At the r²SCAN level, an O atom (bonded to 1 In, 1 Ga and 1 Zn; 3.85 Å from the defect) at interstitial H (charge -1; as a hydroxyl; nearest metals Zn at 2.3 Å, In at 2.4 Å, Zn at 2.4 Å, Zn at 2.5 Å and Zn at 2.8 Å) in amorphous InGaZnO4 (remark: not checked against measurements; a learned potential made the glass; it may ionize in a larger cell; metals trap two of the electrons, and in HSE06 such forms are almost never as stable as charge +1; includes a lasting rearrangement of the glass; without the cell's charged background, about 0.2 eV higher per unit of positive charge; with the core hole its sign may differ) shows an initial-state chemical shift of the O 1s binding energy from its mean in the defect-free film of -0.01 eV and a ΔEB(O 1s, initial state) with respect to the same site in the defect-free cell of 0.27 eV.